Simulation summary

- amorphous Ga-Zn-O with Ga:Zn = 5:1, Ga atom (with a share of the trapped electrons; neighbours O at 1.86, 1.88 and 1.90 Å; nearest metal Ga at 2.43 Å; 1.55 Å from the defect) at an O vacancy holding one H (charge -1; as H on metal; the missing O was bonded to 3 Ga; nearest metals Ga at 1.5 Å, Ga at 1.5 Å, Ga at 1.8 Å, Ga at 3.3 Å and Ga at 3.5 Å): r2SCAN meta-GGA (remark: not checked against measurements; a learned potential made the glass; metals trap two of the electrons; without the cell's charged background, about 0.2 eV higher per unit of positive charge; with the core hole its sign may differ) initial-state ΔBE(Ga 1s) vs. the Ga mean in the defect-free film 0.16 eV, Ga 1s binding energy shift in the initial-state approximation, relative to the same atom without the defect 0.03 eV
- antipolar Pbca phase of ZrO2 with Lu substituted on 6.25% of the cation sites and 1.56% of the O sites vacant for charge compensation, epitaxially strained to the (111) plane of the polar phase at -2% biaxial strain, in its own lowest-energy orientation, single Zr30Lu2O63 SQS: r2SCAN meta-GGA (remark: not checked against measurements) smallest of the three pseudocubic lattice parameters 5.022 Å, intermediate axis length of the pseudocubic unit cell 5.090 Å, longest edge of the pseudocubic cell 5.237 Å
- Mo2C in Pbcn, Ta migration by the interstitial mechanism, axes a < c < b: r2SCAN meta-GGA q_Bader(Ta) at the transition state 0.85 e, magnetic moment of Ta at the transition state 0 Bohr magnetons, transition-state relaxation volume 20.3 Å^3, nearest tantalum-carbon distance at the transition state 2.24 Å, nearest tantalum-molybdenum distance at the transition state 2.37 Å
- Nb in Im-3m, Li migration by the vacancy mechanism, on Nb's site, paired with a vacancy of Nb: r2SCAN meta-GGA Q_Bader(Li), lowest-energy state 0.81 e, magnetic moment of Li in the lowest-energy state 0 Bohr magnetons, defect-induced volume change upon relaxation, lowest-energy state -12.1 Å^3, closest Li-Nb contact in the lowest-energy structure 2.81 Å
- cubic RuSi in Pm-3m, vacancy-mediated migration of aluminum, on the Si sublattice, in a pair with one Si vacancy: r2SCAN meta-GGA (remark: this method missed its lab check) extrinsic diffusion activation energy (fixed vacancy concentration) 2.81 eV
- NiAl in Pm-3m, free-standing 1.94 nm diameter [110] nanowire, 102 atoms per repeat, as Al51Ni51: r2SCAN meta-GGA fraction of bulk bonds broken in the ideal cut (bond cutoff 2.97 Å) 13 %, undercoordinated atom fraction (as cut, before relaxation) 43 %
- Al diffusion along the coherent interface of Cu(111) with two sheets of h-BN, 1:1 heterointerface supercell, azimuthal angle 0°, misfit strain of 0.7% and 0.7% accommodated in BN: r2SCAN+rVV10 (remark: the same calculation in r2SCAN missed its lab check; an idealized interface) relative energy of substitutional Al, referenced to the most stable Al state there 0.00 eV, relative stability of the Al_Cu–V_Cu pair (energy above the most stable Al state there) 1.01 eV, energy penalty for Al as an interstitial or interstitialcy relative to its most stable state there 1.23 eV
- HfO2(-111) (monoclinic, hydroxylated, 2.3 terminal OH nm⁻² + 2.3 bridging OH nm⁻²), O atom (in C7H12NOZr; bonded to H and Zr, and to Hf of the surface) of the adsorbed product of the step O-Zr(C5H5)(NMe2)2* + H2O → O-Zr(C5H5)(NMe2)(OH)* + HNMe2 (earlier: ZrCp(NMe2)3 binds at O-H and loses NMe2 as HNMe2), adsorbed at an areal density of 0.76/nm²: r2SCAN ΔSCF on r2SCAN+rVV10 geometries (remark: its lab check passed, but had no case like this; the product may have lower forms) E_B(O 1s) (adsorbate-free surface E_vac = 0, calibrated to one experimental line) 537.18 eV, O 1s CLS relative to the substrate component 1.98 eV, O 1s BE shift from the substrate line (initial-state part only) 1.00 eV, screening component of the substrate-referenced oxygen 1s binding-energy shift 0.98 eV
- 4H-SiC in P6_3mc, tantalum interstitial, polytype 4H, total charge Q = +3: r2SCAN + T-matrix (remark: not checked against measurements; the defect's scattering is probably a little low; a charged defect's resonance can depend on the cell's size) frequency of the lowest phonon-scattering resonance, sharp or broad, determined from scattering phase shifts 3.5 THz
- non-crystalline In–Ga–Zn oxide with [In]:[Ga]:[Zn] = 5:1:6, defect-free, melt-quenched sample 7: HSE06 ΔSCF on r2SCAN geometries (remark: such values missed their lab check; a learned potential made the glass) offset of the average oxygen 1s minus indium 3d binding-energy difference from the crystalline In2O3 value -0.11 eV, average O 1s − Ga 2p core-level binding energy difference minus that of crystalline β-Ga2O3 -0.42 eV, offset of the average oxygen 1s minus zinc 2p binding-energy difference from the crystalline ZnO value -0.43 eV
- Hf0.25Zr0.75O2 (Pca2₁) doped with Ti at 6.25% of the cation sublattice, stress-free cell, one SQS of composition Zr23Hf7Ti2O64, uniform +P to -P reversal, polar ↔ spacer layers: GGA-PBEsol (remark: the same calculation in r2SCAN+rVV10 missed its lab check; another path to the same state is lower; real films switch at far lower fields) ideal coercive field from the steepest point of the switching energy profile, forward 13.3 MV/cm, E_c (intrinsic, max. path slope, backward) 13.5 MV/cm
- BaTiO3 in the perovskite structure with 1 La and 1 N substituting for Ba and O, respectively, per 8 f.u., zero-stress geometry with Cm symmetry, lowest-energy atomic arrangement found, axes chosen so that a_pc ≤ b_pc ≤ c_pc: PBEsol on r2SCAN+rVV10 geometries (remark: not checked against measurements) average BEC of N along a -2.60 e, average Z*_bb(N) -2.60 e, average dynamical effective charge of nitrogen in the c direction -5.86 e